{"compound": "rhombohedral ZrCrCN", "space_group": "#160", "system": "(11-20) surface, 6.3 Å thick film", "method": "r2SCAN meta-GGA", "remark": "not the ground state; doubtful", "workfunction [eV]": 3.16}
{"compound": "rhombohedral AlGaPd6Ba2", "space_group": "#148", "system": "(11-20) surface, 10.0 Å thick film", "method": "HSE06 hybrid DFT", "workfunction [eV]": 3.51}
{"compound": "hexagonal RhLa2As2", "space_group": "#194", "system": "(11-20) surface, 8.5 Å thick film", "method": "r2SCAN+rVV10", "workfunction [eV]": 3.65}
{"compound": "cubic GaFeMn2", "space_group": "#216", "system": "(1 1 0) surface, 6.0 Å thick film", "method": "BEEF-vdW", "remark": "doubtful", "workfunction [eV]": 4.72}
{"compound": "SnFe", "system": "(10-11)-oriented film, about 8 Å thick, with lead in place of the outermost tin", "method": "HSE06 hybrid DFT", "remark": "doubtful", "workfunction [eV]": 4.13}
{"compound": "cubic SnAuCu", "space_group": "#216", "system": "(1 1 0) surface, 8.6 Å thick film", "method": "HSEsol", "remark": "doubtful", "workfunction [eV]": 4.57}
{"compound": "hexagonal In2ZnIr", "space_group": "#194", "system": "(0001) surface, 8.6 Å thick film", "method": "optB88-vdW", "workfunction [eV]": 3.87}
{"compound": "hexagonal SrAs", "space_group": "#187", "system": "(11-20) surface, 7.2 Å thick film", "method": "r2SCAN+SOC", "workfunction [eV]": 2.78}